First-principles data

* Ta<sub>2</sub>NiP [Amm2]: r2SCAN Re(ε) at 633 nm 7.8, imaginary part of the dielectric constant at a wavelength of 633 nm 26